Calculated properties

crystal; space group; case; method; result
cubic dititanium carbide; -; under biaxial strain of +3% in the (001) plane; PET-OMat-S (machine-learned potential); "strain energy 9.228 meV atom⁻¹; average in-plane stress (σxx + σyy)/2 (tensile > 0) 3.683 GPa"
Pb2SbVO6; Amm2; uniaxial [010] strain of +2%; MACE-MPA-0 (machine-learned potential); "strain energy 3.068 meV atom⁻¹; uniaxial stress σ (positive in tension) 3.579 GPa"
sodium monoxide; Fm-3m; sheared by +1.5% between the [001] and [110] axes; optB88-vdW; "strain energy 0.401 meV atom⁻¹; shearing stress (τ) 0.530 GPa"
InGaCdO4; R3m; sheared by +2.25% between the [1-100] and [11-20] axes; PBE; "strain energy 0.849 meV atom⁻¹; shearing stress (τ) 0.913 GPa"